Simulation summary

binary-encounter-Bethe (BEB) theory on Hartree-Fock orbitals with an ωB97M-V threshold predicts that gaseous Se(NHMe)(NEtMe) (name: (ethylmethylamido)(methylamido)selenium) (remark: this method missed its lab check) has a peak total electron-impact ionization cross section of 19.5 Å².

binary-encounter-Bethe (BEB) theory on Hartree-Fock orbitals with an ωB97M-V threshold gives gaseous SeOF3 (name: trifluorooxoselenium) (remark: this method missed its lab check) a peak total electron-impact ionization cross section of 6.63 Å².